Calculations on the reaction Ru(Me-amd)2(CO)2* → Ru(Me-amd)2(CO)* + CO* on Ru(10-15) precovered with 5.9 NH per nm² (1.69 nm² cell, Me-amd: N,N'-dimethylacetamidinate) with harmonic transition-state theory on r2SCAN+rVV10//rev-vdW-DF2 (remark: the same calculation in rev-vdW-DF2 missed its lab check on clean surfaces' barriers; the layer rearranges into a higher form than its reference, and a lower one may exist; the search may have missed a lower arrangement of the layer; may be too fast, as any rise to the separated fragments isn't counted) yield a log10 of the forward rate constant in s⁻¹ (200 °C) of 8.8, a log10 of the forward rate constant in s⁻¹ (300 °C) of 9.5 and a log10 of the forward rate constant in s⁻¹ (400 °C) of 10.0.
With harmonic transition-state theory on RPBE//rev-vdW-DF2, we obtain for the reaction Al(CH3)2Cl* → Al(CH3)Cl* + CH3* on Al-terminated RuAl(100) precovered with 6.5 CH3 per nm² (1.07 nm² surface supercell) (remark: an adsorbed state may be short-lived; the saddle has no imaginary mode on a rigid slab; the layer rearranges into a higher form than its reference, and a lower one may exist; may be too fast, as any rise to the separated fragments isn't counted; the reactant is unbound in this method, so this means little) a log10 of the forward rate constant in s⁻¹ (200 °C) of -19.3, a log10 of the forward rate constant in s⁻¹ (300 °C) of -14.1 and a log10 of the forward rate constant in s⁻¹ (400 °C) of -10.5.
With harmonic transition-state theory on r2SCAN+rVV10//rev-vdW-DF2, we obtain for the surface reaction HCHO_ads → HCO_ads + H_ads on Rh(111) with 9.9 × 10¹⁴ cm⁻² of preadsorbed CO (1.01 nm² surface supercell) (remark: the same calculation in rev-vdW-DF2 missed its lab check on clean surfaces' barriers; the barrier may be too high, as the path starts above the reactants' lowest state; the slab's lower magnetic state isn't used) a log10 of the forward rate constant in s⁻¹ (200 °C) of 8.4, a log10 of the forward rate constant in s⁻¹ (300 °C) of 9.0, a log10 of the forward rate constant in s⁻¹ (400 °C) of 9.5 and a log10 of the backward rate constant in s⁻¹ (300 °C, per site at unit coverages) of 5.5.
Calculations on the surface reaction NH3_ads → NH2_ads + H_ads on Ir(211) with 9.1 × 10¹⁴ cm⁻² of preadsorbed NH (1.09 nm² surface supercell) with harmonic transition-state theory on RPBE//rev-vdW-DF2 yield a log10 of the forward rate constant in s⁻¹ (200 °C) of -1.2, a log10 of the forward rate constant in s⁻¹ (300 °C) of 1.3, a log10 of the forward rate constant in s⁻¹ (400 °C) of 3.0 and a log10 of the reaction probability per collision from the gas (300 °C, if the layer doesn't block it) of -13.4.
With harmonic transition-state theory on RPBE//rev-vdW-DF2, we obtain for the reaction MoO(acac)2* → MoO(acac)* + acac* on Mo(111) (acac: acetylacetonate) (remark: the saddle has no imaginary mode on a rigid slab; the barrier may be far too high, as the path may not begin at the reactant's lowest pose; DFT didn't follow the whole path) a log10 of the forward rate constant in s⁻¹ (200 °C) of 6.9, a log10 of the forward rate constant in s⁻¹ (300 °C) of 7.8, a log10 of the forward rate constant in s⁻¹ (400 °C) of 8.5 and a log10 of the backward rate constant in s⁻¹ (300 °C, per site at unit coverages) of 3.1.
With harmonic transition-state theory on optB88-vdW//rev-vdW-DF2, we obtain for the reaction AlH(EtCp)* → AlH* + (EtCp)* on Al-terminated NiAl(100) (remark: the same calculation in rev-vdW-DF2 missed its lab check on barriers; an adsorbate's ring lies on the surface, and has nearly left its metal; the barrier may be far too high, as the path may not begin at the reactant's lowest pose; no saddle, as the path falls straight to the products) a log10 of the forward rate constant in s⁻¹ (200 °C) of 7.2, a log10 of the forward rate constant in s⁻¹ (300 °C) of 8.3 and a log10 of the forward rate constant in s⁻¹ (400 °C) of 9.1.
With harmonic transition-state theory on RPBE//rev-vdW-DF2, we obtain for F atom transfer from adsorbed Al(C2H5)F to the Al-terminated Ni2Al3(10-11) surface, leaving Al(C2H5)* a log10 of the forward rate constant in s⁻¹ (200 °C) of 11.5, a log10 of the forward rate constant in s⁻¹ (300 °C) of 11.7, a log10 of the forward rate constant in s⁻¹ (400 °C) of 11.8 and a log10 of the backward rate constant in s⁻¹ (300 °C, per site at unit coverages) of 8.6.